Calculated properties

When orthorhombic Ba₃ZrTi₂O₉ (space group No. 38) (+2% (001) biaxial strain) is calculated with DFT (PBEsol), the ΔE vs. the undeformed cell is 10.94 meV per atom and the average in-plane normal stress (+ tensile, − compressive) is 6.386 GPa.